bare amorphous InGaZnO4, etch step SF4(g) → F (on 1 Ga) + SF3 (on 1 O) (SF4 breaking its S-F bond), 1.16 nm² cell by rev-vdW-DF2//r²SCAN+rVV10 (remark: not checked against measurements; one patch of a glass that a learned potential made) -> reactant adsorption energy (negative if bound) -0.46 eV, E(product) − E(separated reactants) -1.40 eV
OH-terminated SiO2(101) (α-cristobalite, single silanols, 4.9 OH nm⁻²), etch step (*O)GeF3 + HCl(g) → *OH + GeClF3(g) (HCl breaking the last Ge-O back bond; once the site has reacted with 2 HF; Ge in place of the reacting Si atom; the site also has a dative bond to *OH), in-plane cell area of 1.63 nm² by rev-vdW-DF2//r²SCAN+rVV10 (remark: not checked against measurements) -> reactant adsorption energy (negative if bound) -0.36 eV, relative energy of the separated products (separated reactants = 0) -0.14 eV, reaction energy ΔE at the most favourable site found (isolated reactants to isolated products) -0.30 eV, energy of the adsorbed products relative to the separated reactants -0.59 eV
Ge(100)-(2×1) with each dimer carrying OH on one atom and H on the other, OH always on the same side of the row, reaction O-H* + SiH2(NEt2)2 → O-SiH2(NEt2)* + HNEt2 (first ligand exchange), surface supercell of 1.28 nm² by r²SCAN+rVV10 (remark: not checked against measurements) -> adsorption energy before reaction (negative if bound) -0.87 eV, reaction energy after desorption of the gaseous product, relative to the separated reactants -0.90 eV, reaction energy ΔE, separated reactants → separated products, at the most favorable site found -1.05 eV, reaction energy ΔE, separated reactants → adsorbed products (before desorption) -1.32 eV, product desorption energy 0.42 eV
H-terminated Si0.5Ge0.5(001)-(2×1) at the in-plane lattice parameter of Si (−2.0% strain), reaction SiH4(g) + H* → SiH3* + H2(g) (exchange with a surface group; the molecule's Si atom gives one of its own H atoms to the leaving group, and takes the surface's) at a surface Si atom, surface supercell of 2.36 nm² by rev-vdW-DF2//r²SCAN+rVV10 (remark: not checked against measurements; one random arrangement of the alloy) -> adsorption energy before reaction (negative if bound) -0.20 eV, reaction energy after desorption of the gaseous product, relative to the separated reactants -0.21 eV, reaction energy ΔE, separated reactants → adsorbed products (before desorption) -0.25 eV, product desorption energy 0.04 eV
β-Si3N4(0001) with 6.0 F and 6.0 NH per nm², ligand transfer F* + SiCl4 → Cl* + SiFCl3, which hands Cl to a top Si atom (originally bonded to 3 N and 1 F), 1.50 nm² cell by rev-vdW-DF2//r²SCAN+rVV10 (remark: not checked against measurements) -> adsorption energy before reaction (negative if bound) -0.32 eV, ΔEr from isolated reactants to desorbed products 0.11 eV, reaction energy before product desorption, relative to the separated reactants -0.22 eV, E_des of the gaseous product 0.33 eV
Si(110) surface with its remaining dangling bonds terminated by H, reaction SiH2Cl2(g) → SiH2Cl* + Cl* (dissociative adsorption) at two top atoms that surface each other across a trough (bare Si and bare Si), surface supercell of 1.25 nm² by HSE06-D3(BJ)//r²SCAN+rVV10 (remark: not checked against measurements) -> adsorption energy before reaction (negative if bound) -0.44 eV, energy of the product relative to the separated reactants -2.54 eV
bare monoclinic HfO2(001), etch step SF6(g) → 2 F (each on 2 Hf) + SF4 (on 1 O) (SF6 breaking its S-F bond), 1.06 nm² cell by rev-vdW-DF2//r²SCAN+rVV10 (remark: not checked against measurements; the surface is metastable, as it has a lower form) -> adsorption energy before reaction (negative if bound) -0.24 eV, E(product) − E(separated reactants) -3.20 eV
(2×2) oxygen-covered Ru(0001) surface at 1/4 monolayer coverage in hcp sites, reaction RuCp2 → C10H9Ru* + H* (dissociative adsorption), surface supercell of 1.01 nm² by RPBE//r²SCAN+rVV10 (remark: not checked against measurements) -> adsorption energy before reaction (negative if bound) 0.52 eV, energy of the product relative to the separated reactants 1.02 eV, best-site reaction energy, separated reactants to product (best of the sites found) 0.84 eV
otherwise H-covered 4H-SiC(0001) with bilayer steps, reaction SiHCl3(g) → SiCl3* + H* (dissociative adsorption) at two neighbouring atoms of a step's edge (bare C and bare C), 2.62 nm² cell by HSE06-D3(BJ)//r²SCAN+rVV10 (remark: not checked against measurements) -> adsorption energy before reaction (negative if bound) -0.53 eV, energy of the product relative to the separated reactants -3.77 eV
clean Rh(111), reaction WCl5 → WCl4* + Cl* (dissociative adsorption), surface supercell of 0.99 nm² by RPBE//r²SCAN+rVV10 (remark: not checked against measurements; its electronic state is in doubt; r2SCAN+rVV10's magnetism here may be an artefact) -> adsorption energy before reaction (negative if bound) -1.63 eV, energy of the product relative to the separated reactants -1.89 eV, best-site reaction energy, separated reactants to product (best of the sites found) -2.07 eV
amorphous AlF3, ligand transfer F* + SiCl4 → Cl* + SiFCl3, which hands Cl to a top Al atom (originally bonded to 5 F), 1.39 nm² cell by rev-vdW-DF2//r²SCAN+rVV10 (remark: not checked against measurements; one site of one small amorphous model) -> adsorption energy before reaction (negative if bound) -0.58 eV, ΔEr from isolated reactants to desorbed products -0.16 eV, reaction energy before product desorption, relative to the separated reactants -0.52 eV, E_des of the gaseous product 0.37 eV
bare W(110), reaction EtSH → SEt* + H* (dissociative adsorption), 1.13 nm² cell by rev-vdW-DF2//r²SCAN+rVV10 (remark: not checked against measurements) -> adsorption energy before reaction (negative if bound) -1.74 eV, energy of the product relative to the separated reactants -3.26 eV
bare GaAs (001) slab with a c(4×4)β surface reconstruction, reaction H2(g) → H* + H* (dissociative adsorption) at the two atoms of one dimer (bare As and bare As), central dimer of the block, 1.28 nm² surface cell by r²SCAN+rVV10 (remark: not checked against measurements) -> adsorption energy before reaction (negative if bound) -0.03 eV
clean GaN(10-10) under +3.0% biaxial strain, reaction Ga(CH3)3(g) → Ga(CH3)2* + CH3* (dissociative adsorption; Ga(CH3)2 goes to the N atom and CH3 to the Ga atom) at two bonded surface atoms (bare Ga and bare N), surface supercell of 1.40 nm² by HSE06-D3(BJ)//r²SCAN+rVV10 (remark: not checked against measurements) -> adsorption energy before reaction (negative if bound) -1.71 eV, energy of the product relative to the separated reactants -2.61 eV